DFT results

When a (10-11) slab of zeta-V4C3 (film thickness 7.5 Å) is calculated with r²SCAN, the density of states within about 0.2 eV of the Fermi level is 0.501 states/eV per atom. When Mg2PdH4 in No. 139 is calculated with PBEsol (remark: doubtful: it relaxed to a cell whose proportions differ from the given one's by over 8%), the density of states within about 0.4 eV of the Fermi level is 0.108 states/eV per atom. We ran HSE03 on a (001) slab of NbRh in No. 10 (film thickness 18.0 Å) and found that its density of states within about 0.2 eV of the Fermi level is 0.826 states/eV per atom. When CaInGaF6 in No. 149 is calculated with SevenNet-0 (machine-learned potential), the bulk modulus is 31 GPa. We ran PET-MAD-S 1.6 (machine-learned potential) on a (10-11) slab of Mg3Zr2 in No. 166 (film thickness 11.0 Å) and found that its surface energy is 1.20 J/m². We ran r²SCAN on a P dopant on a Ge site (site 1 of 5) in Ge13Si in No. 146 (doped with 7.69% phosphorus) and found that its lattice constant a is 10.57 Å, its lattice constant c is 9.832 Å, its mean distance from the doped site to its 4 nearest neighbours is 2.405 Å and its change in volume per atom is 0.212 %. We ran PBEsol on a (010) slab of BaCu2Ga5 in No. 71 (film thickness 7.1 Å) and found that its calculated band gap is 0.00 eV. We ran PBEsol on a Li dopant on an Au site (site 1 of 3) in Ba2Au4Sn3Sb in No. 21 (1 in every 12 substituted) and found that its substitution energy is -0.04 eV. When a neutral Bi vacancy in Sc4GaC2Bi in P-6m2 (32-atom cell) is calculated with WC, the density of states within about 0.4 eV of the Fermi level is 0.472 states/eV per atom. We ran r²SCAN+D3(BJ) on the (11-20) surface of InGaNAs in R3m (7.4 Å film) and found that its surface energy is 0.42 J/m². When B substituting for Ga (site 1 of 7) in Ga7P3Sb4 in Cm (1 in 21) is calculated with ωB97X, the calculated widest gap near the Fermi level is 4.554 eV and the calculated gap between filled and empty levels is 4.554 eV. When Ti2Pt2In in P4/mbm is calculated with OFR2 (remark: doubtful: it includes the strain energy of another functional's geometry), the formation energy is -0.81 eV per atom. When a (010) slab of BiTeS in No. 12 (film thickness 8.5 Å) is calculated with PBEsol, the work function is 4.60 eV. When VMo2O8 in P-3m1 is calculated with r²SCAN, the density of states within about 0.4 eV of the Fermi level is 0.210 states/eV per atom, the spin polarisation near the Fermi level is 99.34 % and the largest spin moment on one atom is 0.906 μB. When a (11-20) slab of Co2PdNi4 in No. 166 (film thickness 6.3 Å) is calculated with EAM (force field), the surface energy is 1.95 J/m². When a neutral missing Te atom in a sheet of PtTeCl2 (supercell of 32 atoms) is calculated with HISS (remark: doubtful), the electron affinity is 5.05 eV. We ran r²SCAN on Mg8Ni5PdCu2 in P2/m and found that its density of states within about 0.4 eV of the Fermi level is 0.469 states/eV per atom and its energy of mixing from Mg4Pd3Cu and Mg4Ni3Cu in the R-3m structure is 4.804 meV/atom. We ran PBEsol on LaNiRhSn2 in No. 129 and found that its formation energy is -0.70 eV per atom. When the (110) surface of V4CrMn in P4/mmm (4.1 Å film) is calculated with LDA (remark: doubtful: it includes the strain energy of another functional's geometry), the surface energy is 3.36 J/m². When a neutral Zn vacancy (next to 4 Se) in BeZn2Se2Te in P3m1 (24-atom cell, from the pure elements) is calculated with r²SCAN, the formation energy is 3.27 eV. We ran r²SCAN on WZn6 in Fm-3m (remark: doubtful) and found that its density of states within about 0.4 eV of the Fermi level is 0.480 states/eV per atom. We ran r²SCAN on a Ta dopant on a Ti site in half-Heusler TiPtGe (1 in every 8 substituted) and found that its substitution energy is 1.92 eV. We ran r²SCAN+rVV10 on a neutral La vacancy in LaFeCoB2 in I-4m2 (25-atom cell) and found that its density of states within about 0.4 eV of the Fermi level is 0.589 states/eV per atom. When MgHgSi2As4 in No. 82 is calculated with HSE06, the calculated widest gap near the Fermi level is 1.489 eV and the calculated gap between filled and empty levels is 1.489 eV. When BaFeO6I in No. 149 is calculated with PBEsol (remark: not the ground state; doubtful), the calculated widest gap near the Fermi level is 0.859 eV. When a (001) slab of FeNb2O6 in No. 12 (film thickness 6.0 Å) is calculated with r²SCAN, the electron affinity is 2.68 eV. When Fe2AgS3 in Cmce is calculated with HISS, the density of states within about 0.4 eV of the Fermi level is 0.172 states/eV per atom. When a (100) slab of SrGaBi in No. 62 (film thickness 12.5 Å) is calculated with r²SCAN, the density of states within about 0.2 eV of the Fermi level is 0.308 states/eV per atom. We ran PBEsol on FeCoGe4 in No. 65 and found that its magnetic moment is 0.05 μB per atom. We ran r²SCAN on a neutral Se-on-Sb antisite (site 1 of 2) in Sc5Sb4Se in No. 71 (supercell of 30 atoms) and found that its mean outward shift of the defect site's first shell of neighbours is -0.055 Å and its largest shift of a host atom is 0.068 Å. When PtGeS2Se in C2/m is calculated with GW (G0W0 from r²SCAN), the calculated widest gap near the Fermi level is 1.795 eV and the calculated gap between filled and empty levels is 1.795 eV. When a (10-11) slab of MgFe6Ge4 in No. 166 (film thickness 12.6 Å) is calculated with r²SCAN, the magnetic moment is 1.39 μB per atom.